First-principles data

At the GGA-PBEsol level, La2Sc2Ge2N(100) surface (No. 139) (film thickness 10.9 Å) shows a density of states within about 0.2 eV of the Fermi energy of 0.754 states/eV per atom.

At the HSE level, MnCo3B2(110) surface (No. 42) (film thickness 7.2 Å) shows a density of states within about 0.2 eV of the Fermi energy of 0.102 states/eV per atom, a spin polarization near the Fermi level of 70.07 % and a maximum local spin moment of 3.841 μ_B.

According to HSE, a thin film exposing the (10-11) face of Pd7Ag2 (~11 Å thick ({311} of the parent cubic lattice), outermost Ag replaced by Au) has a density of states within about 0.2 eV of the Fermi energy of 0.865 states/eV per atom.

According to GGA-PBEsol, CoPt2Pd2(110) surface (No. 139) (film thickness 5.7 Å) has a density of states within about 0.2 eV of the Fermi energy of 1.469 states/eV per atom, a spin polarization near the Fermi level of -26.63 % and a maximum local spin moment of 2.071 μ_B.

According to r2SCAN+D3(BJ), a sheet of WReS2Se2 (Cm) (2 layers) has a density of states within about 0.2 eV of the Fermi energy of 0.450 states/eV per atom.

At the GGA-PBEsol level, Sc5PtAu4(101) surface (No. 123) (film thickness 9.9 Å) shows a density of states within about 0.2 eV of the Fermi energy of 0.781 states/eV per atom.

According to r2SCAN+SOC, InAu3Sn3(10-11) surface (No. 148) (film thickness 13.1 Å) has a density of states within about 0.2 eV of the Fermi energy of 0.418 states/eV per atom.

At the GGA-PBEsol level, LaYFe2CGe2 (Cm) shows a density of states within about 0.2 eV of the Fermi energy of 0.533 states/eV per atom, a G_Hill of 63.59 GPa, a Hill Young's modulus E_H of 160.3 GPa, a VRH Poisson's ratio of 0.261, a longitudinal sound velocity v_l (polycrystalline) of 5.267 km s⁻¹ and a polycrystalline shear wave velocity of 2.996 km s⁻¹.

According to r²SCAN, Ta3Mo2(110) surface (No. 139) (film thickness 6.8 Å) has a density of states within about 0.2 eV of the Fermi energy of 0.871 states/eV per atom.

According to SOGGA, CoTi2Ge2(100) surface (No. 127) (film thickness 12.1 Å) has a density of states within about 0.2 eV of the Fermi energy of 0.626 states/eV per atom.

According to r²SCAN, Ti2NiAs (No. 11) has a density of states within about 0.2 eV of the Fermi energy of 0.727 states/eV per atom.

At the r2SCAN+rVV10 level, La2YNi (P4mm) shows a density of states within about 0.2 eV of the Fermi energy of 1.214 states/eV per atom and a mean carrier speed at the Fermi energy of 3.326 10⁵ m/s.

At the DFT-LDA level, a sheet of ZrSnS2Se2 (Cm) (2 layers) shows a density of states within about 0.2 eV of the Fermi energy of 0.193 states/eV per atom.

At the GAM level, Mn3Au4(110) surface (No. 139) (film thickness 9.3 Å) (remark: not the ground state) shows a density of states within about 0.2 eV of the Fermi energy of 0.528 states/eV per atom, a spin polarization near the Fermi level of -39.40 % and a maximum local spin moment of 4.226 μ_B.

According to BEEF-vdW, a two-dimensional crystal of NbV3Te8 (No. 166) (layer count 1) has a density of states within about 0.2 eV of the Fermi energy of 0.583 states/eV per atom, a spin polarization near the Fermi level of 39.25 % and a maximum local spin moment of 1.256 μ_B.

At the HSE level, a thin film exposing the (110) face of HfAu2Zn (film thickness ~9 Å) shows a density of states within about 0.2 eV of the Fermi energy of 0.410 states/eV per atom.